compound & symmetry & case & method & calculated maximum bandgap in the neighbourhood of the Fermi energy [eV] & calculated E$_{gap}$ (HOMO-LUMO) [eV] \\
\hline
HZO & Cmmm, no. 65 & Ti$_\text{Zr}$ defect, 1 in every 4 substituted & DFT-HSE06 & 4.319 & 4.319 \\